Calculated properties

At the PET-MAD-S 1.6 (machine-learned potential) level, VW4B6 in No. 65 (remark: without LO-TO splitting) shows a maximum zone-center phonon frequency (no LO-TO splitting) of 873 1/cm.

At the SevenNet-l3i5+D3(BJ) (machine-learned potential) level, GaScY2O6 in No. 148 (remark: without LO-TO splitting) shows a maximum zone-center phonon frequency (no LO-TO splitting) of 690 1/cm.

At the MACE-MPA-0 (machine-learned potential) level, Ni2PdLa3 in No. 123 (remark: without LO-TO splitting) shows a maximum zone-center phonon frequency (no LO-TO splitting) of 92 1/cm.

According to SevenNet-l3i5 (machine-learned potential), PbZn3CdO6 in No. 160 (remark: without LO-TO splitting) has a maximum zone-center phonon frequency (no LO-TO splitting) of 508 1/cm.

At the DFT (PBEsol) level, Ti4Ga3Al in Pmm2 (remark: without LO-TO splitting) shows a maximum zone-center phonon frequency (no LO-TO splitting) of 400 1/cm.

At the SevenNet-0 (machine-learned potential) level, Cr3Fe7Ni2Pd2 in P4mm (remark: without LO-TO splitting) shows a maximum zone-center phonon frequency (no LO-TO splitting) of 295 1/cm.

At the SevenNet-0 (machine-learned potential) level, InAgCoSb in No. 10 (remark: without LO-TO splitting) shows a maximum zone-center phonon frequency (no LO-TO splitting) of 205 1/cm.

According to PET-OMat-S (machine-learned potential), In2Ni2Au in No. 107 (remark: without LO-TO splitting) has a maximum zone-center phonon frequency (no LO-TO splitting) of 197 1/cm.

According to PET-OMAD-S+D3(BJ) (machine-learned potential), hexagonal potassium bismuthide in No. 194 (at 1 GPa) (remark: without LO-TO splitting) has a maximum zone-center phonon frequency (no LO-TO splitting) of 152 1/cm.

According to r2SCAN meta-GGA, Al2PAs in No. 115 (on the lattice of Ga2PAs) (remark: without LO-TO splitting) has a maximum zone-center phonon frequency (no LO-TO splitting) of 453 1/cm.

At the r2SCAN meta-GGA level, PtKO6I in No. 149 (remark: without LO-TO splitting) shows a maximum zone-center phonon frequency (no LO-TO splitting) of 673 1/cm.

According to MACE-MPA-0 (machine-learned potential), Li8Ni in No. 139 (remark: without LO-TO splitting) has a maximum zone-center phonon frequency (no LO-TO splitting) of 362 1/cm.